DFT results

Compound, Symmetry, System, Theory, Remark, Result, lab value
Ni, #225, -, DFT-PBEsol, -, DOS near EF (about ±0.2 eV) 1.643 states/eV per atom; average vF 2.886 10⁵ m/s; spin polarization around the Fermi energy -78.91 %; GH 108.7 GPa; Young's modulus E in the Hill approximation 281.8 GPa; elastic stiffness c11 320.5 GPa, "shear modulus 76 GPa (fcc), Young's modulus 206 GPa (293 K), C11 247 GPa (fcc)"
InGaS₂, #160, -, DFT (LDA), -, reciprocal of the direction-averaged inverse hole effective mass 0.241 m0, -
Ga₂AlSb₃, #156, -, DFT-PBE, doubtful: it includes the strain energy of another functional's geometry, ΔHf -0.16 eV atom⁻¹, -
In2AsN, P-4m2, -2% biaxial strain in the (001) plane, DFT-PBEsol, -, average vF 3.163 10⁵ m/s; strain energy Es 5.059 meV atom⁻¹; direction-averaged in-plane stress σip (positive for tension) -1.902 GPa, -